At the DFT (r2SCAN) level, Mn₇C (space group Pmm2, orthorhombic) (remark: the magnetic order is undecided) shows a net spin moment of 0.54 μ_B/atom.